Tricarbonyl(trimethylenemethane)ruthenium adsorbed on a full inhibitor layer of aniline (bound by aniline + OH* → C6H6N* + H2O; 2.7 per nm²) on a-TiO₂ slab with 4.1 surface OH per nm² (1.46 nm² cell) was studied in transition-state theory on r2SCAN+rVV10 (remark: not checked against measurements; one patch of a glass that a learned potential made; with estimated vibrations), where its Arrhenius desorption activation energy of the intact molecule at 250 °C equals 0.81 eV, its log10 of the pre-exponential factor for molecular desorption in s⁻¹ at 250 °C equals 17.6, its log10 of the molecular desorption rate constant in s⁻¹ at 150 °C equals 7.9, its log10 of the molecular desorption rate constant in s⁻¹ at 250 °C equals 9.8 and its log10 of the molecular desorption rate constant in s⁻¹ at 350 °C equals 11.0. lanthanum and tantalum co-doped tetragonal-phase ZrO₂ (P42/nmc), at 6.25% and 6.25% of cation sites, respectively (stress-free, one quasi-random Zr28La2Ta2O64 cell) was studied in r2SCAN+rVV10, where its crystal density equals 6.385 g/cc and its ω_eff of the polar phonons equals 208 cm^-1. Si3H8 adsorbed on Ni/Si-terminated NiSi(111) precovered with 1.9 (Cp) per nm² (1.54 nm² cell) was studied in RPBE//rev-vdW-DF2 (remark: the same calculation in rev-vdW-DF2 missed its lab check on clean surfaces; an adsorbed state may be short-lived; the clean surface's cell may differ in width), where its ΔE_ads relative to the clean surface (positive = weaker adsorption) equals 0.10 eV. Within r2SCAN with semicore states, an O atom (bonded to 4 In at 2.12 to 2.38 Å) in low-density non-crystalline InGaZnO₄ (mass density 4.75 g/cm³) (defect-free, quenched sample 2) (remark: such values missed their lab check; a learned potential made the glass) is found to have a ¹⁷O quadrupole coupling C_Q (eQV_zz/h) of 2.48 MHz. H in an interstitial position in ferroelectric lithium metaniobate (R3c) was studied in DD-RSH-CAM (remark: a lower state may be missing; not checked against measurements), where its most positive stable charge equals 1 e. Within PBEsol on r2SCAN geometries, Ru in an interstitial position in titanium disilicide (TiSi₂) (Fddd) (remark: not checked against measurements) is found to have a heat of solution of Ru from bulk ruthenium of 2.65 eV. Within HSE06, C incorporated on the O sublattice complexed with a missing O atom in beta-gallium sesquioxide (in its lowest form at each charge) (remark: its two charges lie on unlike sites or axes; not checked against measurements) is found to have a defect level E(0/-2) − Ev, hydrostatic strain with ΔV/V₀ = -1.5% of 3.728 eV, a defect level E(0/-2) − Ev, hydrostatic strain with ΔV/V₀ = +1.5% of 3.748 eV, a defect level E(0/-2) − Ev, (001) biaxial strain of -2% of 3.697 eV, a defect level E(0/-2) − Ev, (001) biaxial strain of +2% of 3.712 eV, a CTL (0/-2) referenced to the valence band edge at -1% strain, uniaxial loading along [100] of 3.756 eV and a CTL (0/-2) referenced to the valence band edge at +1% strain, uniaxial loading along [100] of 3.722 eV. Within PBEsol, CaRh₂Ge₂ (calcium rhodium germanide) (I4/mmm) (r2SCAN structure) is found to have a ballistic-limit conductance per cross-sectional area, current crossing the (001) plane of 0.492 ×10¹⁵ S/m², a ballistic-limit conductance per cross-sectional area, current crossing the (100) plane of 0.376 ×10¹⁵ S/m², a ballistic-limit conductance per cross-sectional area, current crossing the (110) plane of 0.376 ×10¹⁵ S/m², a ballistic-limit conductance per cross-sectional area, current crossing the (101) plane of 0.399 ×10¹⁵ S/m² and a ballistic-limit conductance per cross-sectional area, current crossing the (111) plane of 0.384 ×10¹⁵ S/m². The reaction SiH3(nBu) → SiH2(nBu)* + H* (SiH3(nBu) = butylsilane) on bare W(110) slab (1.13 nm² cell) was studied in RPBE//r2SCAN+rVV10 (remark: not checked against measurements), where its reaction energy to the adsorbed products relative to the separated reactants (annealed surface) equals -2.30 eV. Within rev-vdW-DF2, CH₂C* dissociation to CHC* + H* at the (211) surface of rhodium (remark: this method missed its lab check) is found to have a forward activation barrier from the adsorbed reactant of 0.27 eV. the gas-phase dissociative ionization e⁻ + Se(OH)(OEt) → Se(OEt) + OH⁺ + 2 e⁻ was studied in r2SCAN-D4//ωB97X-D3(BJ) (remark: not checked against measurements), where its thermochemical threshold at 0 K equals 15.77 eV. Within PBEsol on r2SCAN geometries, vacancy-mediated migration of Co in titanium(III) nitride (TiN) (Fm3̄m) (on N's site, paired with a vacancy of N) (remark: the same calculation in r2SCAN missed its lab check) is found to have a diffusion activation energy at constant vacancy concentration of 2.51 eV. A Zn atom (bonded to 4 O; to 5 O without the defect; 3.65 Å from the defect) at an O vacancy (charge 0; the missing O was bonded to 2 Ga and 1 Zn; nearest metals Ga at 1.5 Å, Ga at 1.8 Å, Zn at 2.7 Å, Ga at 3.4 Å and Zn at 3.5 Å) in a-InGaZnO (In:Ga:Zn = 1:3:2) was studied in HSE06 on r2SCAN geometries (remark: such values missed their lab check; a learned potential made the glass), where its ⁶⁷Zn quadrupole coupling C_Q (eQV_zz/h) equals 14.4 MHz. L21 AlScPd₂ was studied in RPBE + Boltzmann transport (remark: the same calculation in r2SCAN missed its lab check; the phonons aren't converged; the lattice has imaginary phonons at 295 K in one or more functionals), where its λ_mfp at 295 K, from ρλ/ρe-ph equals 4.57 nm and its current-weighted electron MFP at 295 K equals 5.20 nm. Si-doped GaN (P63mc, 2.08% of Ga sites substituted, 9.2×10²⁰ cm⁻³) (periodic array of neutral dopants, at the undoped r2SCAN lattice, no spin-orbit coupling) was studied in LAK on r2SCAN geometries (remark: not checked against measurements), where its Fermi level position above the CBM equals 1.124 eV. Within r2SCAN + SOC, Zr₂Ni₂Sn intermetallic (P4/mbm) (remark: not checked against measurements; the lattice has imaginary phonons at 295 K in one or more functionals) is found to have a total Fermi surface area, summed over both spins of 18.3 Å⁻², a mean Fermi velocity vF of 4.59 ×10⁵ m/s and a density of states at the Fermi level of 0.453 states/(eV atom). an isolated neutral H–Rh atom pair (lowest electronic state found, the interaction energy over the bare nuclei's repulsion) was studied in scalar-relativistic r2SCAN (remark: not checked against measurements), where its screening function at an interatomic distance of 0.6 Å equals 0.0526, its screening function at an interatomic distance of 0.7 Å equals 0.0333, its screening function at an interatomic distance of 0.8 Å equals 0.0204, its screening function at an interatomic distance of 0.9 Å equals 0.0115, its screening function at an interatomic distance of 1 Å equals 0.00515 and its screening function at an interatomic distance of 1.1 Å equals 0.000657. A Zn atom (bonded to 4 O at 1.87 to 2.08 Å) in amorphous In-Ga-Zn oxide (In:Ga:Zn = 1:1:2) (defect-free, quenched sample 4) was studied in LAK on r2SCAN geometries (remark: such values missed their lab check; a learned potential made the glass), where its ⁶⁷Zn quadrupole coupling C_Q (eQV_zz/h) equals -26.8 MHz. Within HSE06, Ga/F co-substituted tetragonal ZrO₂ of space group P42/nmc, with Ga on 6.25% of cation sites and F on 3.12% of anion sites (stress-free, one quasi-random Zr30Ga2O62F2 cell) (remark: not checked against measurements; the tetragonal cell is distorted, and is tetragonal only on average) is found to have a shortest edge length of the pseudo-cubic unit cell of 5.085 angstrom, a bpc (apc ≤ bpc ≤ cpc) of 5.088 angstrom and a long-axis lattice parameter of the pseudocubic cell of 5.251 angstrom. Within ωB97M-V//ωB97X-D3(BJ), the gas-phase dissociation PdOBr → PdBr + O (remark: not checked against measurements; unsure, as CCSD(T) disagrees) is found to have a BDE at 0 K of 2.14 eV. the gas-phase dissociative ionization e⁻ + AlMe(dmae) → Al(dmae)⁺ + CH3 + 2 e⁻ (dmae: 2-dimethylaminoethoxo) was studied in B2GP-PLYP-D3(BJ)//ωB97X-D3(BJ) (remark: not checked against measurements), where its thermochemical threshold at 0 K equals 8.46 eV. Within r2SCAN-D4/SMD//B3LYP-D4, the aqueous cleavage of the Ga-As bond of Ga(OH)2(H2O)-AsH2 (a cluster model of GaAs) by acid hydrolysis with H3O⁺ (2 further explicit waters, etchant at 1 mol/L, hydrolysis) (remark: this method missed its lab check; the change with temperature is unreliable; the metal has fewer neighbors than in many solids, so may react far more easily than its film; the metal may hold too few waters; ωB97M-V's barriers on metals are below measured ones) is found to have a common logarithm of the transition-state theory (TST) rate per bond per second in 1 molar etchant at 80 °C of 3.9 and a common logarithm of the transition-state theory (TST) rate per bond per second in 1 molar etchant at 160 °C of 5.6. the third transition state in the aqueous cleavage of the Si-N bond of Si(NH2)3-N(SiH3)2 (a cluster model of silicon nitride) by acid hydrolysis with H3O⁺ (3 further explicit waters, etchant at 1 mol/L, associative path; at this point: Si-O forms and 2 H transfers) was studied in B3LYP-D4/C-PCM, where its internuclear distance of the scissile Si–N bond to the leaving group equals 1.805 angstrom, its absolute value of the imaginary frequency equals 1065 cm^-1, its length of the forming Si–O bond equals 1.994 angstrom and its ∠(forming bond, bond to LG) equals 175 °. Within RPBE + harmonic transition-state theory on rescaled r2SCAN geometries and vibrations, interstitial Cl (Clᵢ) diffusion in nickel monoaluminide (NiAl) (Pm3̄m) (under 1 bar each of HCl and H2, as if the solution stayed dilute and no compound formed) (remark: not checked against measurements; the small cell strains the interstitial, raising its energy; the small cell strains the saddle, raising its energy) is found to have a common logarithm of the permeability coefficient in atoms per metre per second at 100 °C of -72.6, a common logarithm of the permeability coefficient in atoms per metre per second at 400 °C of -32.5 and a common logarithm of the permeability coefficient in atoms per metre per second at 800 °C of -13.8.